{"formula": "alpha-Si3N4", "sg": "P31c", "case": "interstitial Ag", "xc": "r2SCAN with HSE06 band edges", "remark": "a lower state may be missing; a charge may not be stable; such peaks were too low in GaN", "photoluminescence peak energy for radiative recombination of a valence-band hole with the defect in charge state 0 [eV]": 4.03}
{"formula": "amorphous InGaZnO4 (cooled at 3 K/ps)", "case": "O atom (bonded to 2 In and 1 Zn; to 2 In and 2 Zn without the defect; 3.69 Å from the defect) at an O vacancy holding one H (charge -1; as H on metal; the missing O was bonded to 2 In and 1 Zn; nearest metals Zn at 1.4 Å, Ga at 1.5 Å, In at 2.4 Å, Zn at 2.9 Å and Zn at 3.5 Å)", "xc": "r2SCAN meta-GGA", "remark": "such values missed their lab check; a learned potential made the glass; metals trap two of the electrons, and in HSE06 such forms are almost never as stable as charge +1; the sign means little, as η is near 1", "C_Q(¹⁷O) [MHz]": -3.08, "η (EFG)": 0.97}
{"formula": "freestanding (0001)-oriented α-Ga2O3 (corundum structure, R-3c) film 6 cation layers thick", "case": "hkl in the 5.0 × 5.0 × 13.4 Å cell setting, 1 H2O/22 Å² adsorbed on each face", "xc": "r2SCAN+rVV10", "remark": "not checked against measurements", "cation layer 1–2 spacing change vs. bulk (layer 1 at surface, avg. of both sides) [%]": -7.2, "cation layer 2–3 spacing change vs. bulk (layer 1 at surface, avg. of both sides) [%]": 2.2, "cation layer 3–4 spacing change vs. bulk (layer 1 at surface, avg. of both sides) [%]": -0.4}
{"formula": "orthorhombic MgAlSi", "sg": "Pnma, orthorhombic", "xc": "RPBE", "remark": "not checked against measurements", "combined area of the spin-up and spin-down Fermi surfaces [Å⁻²]": 21.6, "average Fermi velocity [×10⁵ m/s]": 9.19, "DOS at E_F [states/(eV atom)]": 0.293}